HSE06 on r2SCAN geometries gives an O atom (bonded to 2 In and 2 Ga; to 1 In and 2 Ga without the defect; 3.78 Å from the defect) at an O vacancy (charge +2; the missing O was bonded to 1 In, 1 Ga and 1 Zn; nearest metals In at 2.2 Å, Ga at 2.4 Å, Zn at 2.7 Å, Zn at 2.8 Å and In at 3.2 Å) in amorphous InGaZnO4 (remark: such values missed their lab check; a learned potential made the glass) a ¹⁷O quadrupole coupling constant (C_Q) of -2.66 MHz.